Compound & Space group & System & Theory & Remark & Result & experimental value \\
\hline
SiSb$_2$Se$_4$ & R-3m, #166 & lattice parameters set to SiSb$_2$Te$_4$ values & HSE06 & doubtful: a control may not isolate what it is meant to, or may not be quite as described & computed bandgap 0.35 eV & - \\
rock-salt CaO & Fm-3m, #225 & -2% biaxial strain parallel to (111) & MS0 & - & total energy per atom referenced to zero strain 9.596 meV atom⁻¹; half-trace of the in-plane stress tensor (compression negative) -5.409 GPa & - \\
Ti$_2$ZrNi & P4/mmm, #123 & - & vdW-DF-cx & - & electronic density of states near the Fermi level (within about 0.2 eV) 0.925 states/eV per atom; Fermi velocity averaged over the Fermi surface 2.852 10⁵ m/s & - \\
VRh & P2/m, #10 & - & PBEsol & - & Debye temperature Θ$_D$ from the average sound velocity 467.1 K & - \\
GdVO$_4$ & P4/nbm, #125 & - & r²SCAN & - & lowest optical-branch frequency at the BZ center (negative for an imaginary mode) 104.1 cm⁻¹ & - \\
rhombohedral Pb2HfNbO6 & R3m & - & SOGGA & - & formation energy from the elements -2.29 eV atom⁻¹ & - \\
ScZr$_3$O & Pm-3m, #221 & - & LDA & - & electronic density of states near the Fermi level (within about 0.2 eV) 0.994 states/eV per atom; G$_{VRH}$ 66.11 GPa; Young's modulus (Voigt–Reuss–Hill average) 170.3 GPa; single-crystal elastic constant C11 209.5 GPa; single-crystal elastic constant C12 95.73 GPa; single-crystal elastic constant C44 73.09 GPa & - \\
CsAgAsCl$_6$ & C2, #5 & - & r²SCAN+SOC & - & mean atomic volume 33.9 Å³/atom & - \\
CsRbH4N2 & Pm & - & PBEsol & - & Rb-site bond length averaged over the 5 nearest neighbours 2.988 Å & - \\
HfSi & Fm-3m, #225 & - & TM & - & formation energy from the elements -0.62 eV atom⁻¹ & HfSi (Pnma): formation enthalpy = -142 kJ/mol (298 K) \\
W$_2$Ta$_3$ & C2/m, #12 & - & r²SCAN & - & electronic density of states near the Fermi level (within about 0.2 eV) 0.815 states/eV per atom & - \\
Cs$_5$H$_4$F & C2/m, #12 & - & PBEsol & doubtful & effective mass of electrons 0.59 mₑ & - \\